Computed values

Calculations on silver scandium hafnium selenide (Ag$_3$Sc$_3$HfSe$_8$) in R$\bar{3}$m, #166 with r2SCAN yield an avg. Bader vol. (Ag) of 19.6 Å³, an avg. Bader vol. (Sc) of 10.8 Å³, an avg. Bader vol. (Hf) of 13.2 Å³ and an avg. Bader vol. (Se) of 30.5 Å³.

Calculations on RbK2CeBr6 in P21/c with r2SCAN+U yield a mean energy of the filled cerium 4f states measured from the valence band edge of -0.18 eV, an occupation n_4p per Br atom of 5.6 and a mean energy of the filled bromine 4p states measured from the valence band edge of -2.23 eV.

With r2SCAN+U+rVV10 shifted to the HSE06 gap, we obtain for Ge2VF8 in P-1 a static refractive index n(0) of 1.72, an optical permittivity ε$_{opt}$ of 2.95, a n(589 nm) of 1.79, an optical birefringence (λ → ∞) of 0.135, a Δn at 589 nm of 0.183 and a direct absorption edge (α = 1 μm⁻¹) of 2.64 eV.

Calculations on KMnHP$_3$O$_{10}$ in P$\bar{1}$, #2 with r2SCAN+U yield an energy separation between the spin-up and spin-down valence band maxima of 0.87 eV and an energy of the other spin channel's band edge above the conduction band minimum of 2.17 eV.

Calculations on the Rh-Pd-Au-Sn compound RhPdAuSn in F$\bar{4}$3m, #216 with r2SCAN yield an occupation n_5s per Sn atom of 1.4, a DOS-weighted average of E − E$_F$ over occupied Sn 5s states of -8.40 eV, an occupation n_5p per Sn atom of 2.6 and a DOS-weighted average of E − E$_F$ over occupied Sn 5p states of -4.28 eV.

Calculations on copper hafnium sulfide (CuHf$_4$S$_8$) in F$\bar{4}$3m, #216 with r2SCAN yield an EFG tensor eigenvalue V$_{zz}$ for Cu of 0.00 ×10²¹ V/m², an EFG tensor eigenvalue V$_{zz}$ for Hf of 2.87 ×10²¹ V/m², an asymmetry parameter of the electric field gradient at Hf of 0.00, a magnitude of the Hf quadrupole coupling constant of 234 MHz and a highest-frequency Hf NQR line of 50.1 MHz.

Calculations on NdAu2Ge2 in I4/mmm with r2SCAN yield an EFG tensor eigenvalue V$_{zz}$ for Ge of 3.65 ×10²¹ V/m², an asymmetry parameter of the electric field gradient at Ge of 0.00, a magnitude of the Ge quadrupole coupling constant of 17.3 MHz and a highest-frequency Ge NQR line of 2.88 MHz.

Calculations on Sr2GaSnN in P21/m with r2SCAN+rVV10 yield a Re(ε) at 633 nm of 8.6 and a dielectric loss factor ε″ at 633 nm wavelength of 8.9.

With r2SCAN+U, we obtain for copper manganese gallium oxide (CuMnGaO$_4$) in P4$_1$22, #91 a μ$_{0M}$ of 0.48 T.

With r2SCAN, we obtain for yttrium magnesium indium sulfide (YMgInS$_4$) in Imma, #74 a splitting of the top two valence bands of 0.00 eV.

Calculations on silver bismuth fluoride (Ag$_5$Bi$_2$F$_{12}$) in C2/m, #12 with HSE06 yield a theoretical smallest valence-to-conduction band separation at the same k-point of 1.42 eV and a theoretical E$_g$ (with SOC) of 1.35 eV.

Calculations on potassium protactinium arsenide (KPaAs$_2$) in R$\bar{3}$m, #166 with HSE06 yield a theoretical VBM–CBM gap of 1.9 eV.

With r2SCAN+rVV10, we obtain for potassium neptunium tin selenide (K$_2$NpSnSe$_4$) in P2/m, #10 a mean Bader charge on potassium atoms of 0.80 e, a mean Bader charge on neptunium atoms of 1.89 e, a mean Bader charge on tin atoms of 0.98 e and a mean Bader charge on selenium atoms of -1.11 e.

With r2SCAN, we obtain for pseudowollastonite-type BaGeO$_3$ a C11 of 84.7 GPa, a C12 of 38.7 GPa, a C13 of 53.3 GPa, a C22 of 84.7 GPa, a C23 of 54.5 GPa and a C33 of 125 GPa.

Calculations on calcium platinum indium silicide (Ca$_2$Pt$_4$InSi$_3$) in P$\bar{4}$m2, #115 with r2SCAN yield an electronic DOS at the Fermi energy of 0.44 per eV per atom.

With r2SCAN, we obtain for rhodium telluride (Rh$_3$Te$_4$) in Fd$\bar{3}$m, #227 a C11 of 117 GPa, a C12 of 96.0 GPa and a C44 of 26.4 GPa.

With r2SCAN, we obtain for titanium tantalum molybdenum boride (Ti$_3$Ta$_2$MoB$_4$) in Amm2, #38 a Re(ε) at 633 nm of 6.7 and a dielectric loss factor ε″ at 633 nm wavelength of 25.

With r2SCAN, we obtain for the La-Pd-In compound LaPd$_6$In in P4/mmm, #123 (remark: metallic, and in good metals electrons carry most of the heat) a K/μ of 3.06, a longitudinal sound velocity of 4.24 km s⁻¹, a shear sound velocity of 2.02 km s⁻¹, an average sound velocity of 2.27 km s⁻¹, a θ$_{Debye}$ of 262 K and a κ$_{ph}$,min of 0.69 W/(m K).

With r2SCAN+rVV10, we obtain for Tl$_4$ICl$_3$ in Cmmm, #65 a hole effective mass along c of 0.30 m_0, an a-axis hole mass m$_h$,a of 0.35 m_0 and a hole mass along the b-axis of 0.80 m_0.

With r2SCAN, we obtain for Sc2Ir in Pnma a wavelength at the reflectance minimum of 540 nm and a dip reflectivity R$_{dip}$ of 44 %.

With r2SCAN, we obtain for the Ti-W-Al compound Ti$_3$WAl$_2$ in P4/mmm, #123 a density of states at the Fermi level with spin-orbit coupling of 0.49 per eV per atom and an E$_{coh}$ with spin-orbit coupling of 5.10 eV atom⁻¹.

With r2SCAN+rVV10 shifted to the HSE06 gap, we obtain for HoYCBr$_2$ in P3m1, #156 an ordinary refractive index at 589 nm of 2.52 and a refractive index along the c axis at 589 nm of 2.63.

Calculations on yttrium platinum antimonide (YPt$_7$Sb$_2$) in I4/mmm, #139 with r2SCAN yield a mean atomic volume of 19 Å³ per atom.

With r2SCAN, we obtain for Ag5Zn2Sn in Immm an avg. Bader vol. (Ag) of 18.0 Å³, an avg. Bader vol. (Zn) of 14.2 Å³ and an avg. Bader vol. (Sn) of 23.1 Å³.

With r2SCAN, we obtain for scandium zirconium tin boride (Sc$_2$ZrSnB) in P4/mmm, #123 a reflectance (λ = 450 nm) of 53 %, a reflectance (λ = 550 nm) of 50 %, a reflectance (λ = 633 nm) of 50 % and a reflectance (λ = 650 nm) of 50 %.

Calculations on CdMoO2(PO4) in P21/c with r2SCAN+U yield a bulk modulus of 116 GPa.

Calculations on C$_{28}$H$_{24}$Cu$_2$N$_6$O$_{12}$ in P$\bar{1}$, #2 with HSE06 yield a theoretical smallest valence-to-conduction band separation at the same k-point of 3.53 eV.

Calculations on rubidium silver titanium bromide (RbAgTiBr$_6$) in P312, #149 with r2SCAN+rVV10 yield an electron effective mass m* of 5.00 m_0.

With r2SCAN, we obtain for La4IrZn3 in P4/mmm an occupation n_5d per La atom of 2.5, a DOS-weighted average of E − E$_F$ over occupied La 5d states of -1.90 eV, an occupation n_4f per La atom of 0.2, a DOS-weighted average of E − E$_F$ over occupied La 4f states of -1.32 eV, an occupation n_5d per Ir atom of 8.1 and a DOS-weighted average of E − E$_F$ over occupied Ir 5d states of -2.30 eV.

With r2SCAN, we obtain for magnesium rhodium aluminum silicide (Mg$_4$Rh$_2$AlSi) in P$\bar{6}$m2, #187 a colour parameter L* of 78, a colour parameter a* of -1, a b* coordinate in CIELAB colour space of -4 and a C* (CIELAB color) of 4.

With HSE06, we obtain for PuSnBr5 in P21/m a theoretical VBM–CBM gap of 2.8 eV.

Calculations on the Sc-Au-Zn compound Sc$_2$AuZn$_2$ in I4mm, #107 with r2SCAN yield a minimum gold–zinc bond distance d$_{min}$ of 2.77 Å, a minimum scandium–gold bond distance d$_{min}$ of 2.86 Å and a minimum scandium–zinc bond distance d$_{min}$ of 2.87 Å.